SevenNet-0 (machine-learned potential) gives CuSnO3 (space group No. 148) (remark: without LO-TO splitting) a highest optical phonon frequency at Γ of 524 cm-1.